Computed values

We ran HSE12s on Ta5W3 (R32) and found that its electronic density of states near the Fermi level (within about 0.4 eV) is 0.751 states/eV per atom.